Task: estimate the r²SCAN result for the V$_{O}^{0}$ defect in Cs$_{2}$BeAlTiO$_{8}$As in P2$_{1}$.
Answer: ΔM$_{tot}$ per vacancy 0.00 μ_B

Q: What does r²SCAN+rVV10 give for Sn$_{3}$O$_{2}$F$_{2}$ in Cmc2$_{1}$?
A: The bulk elastic modulus is 27 GPa.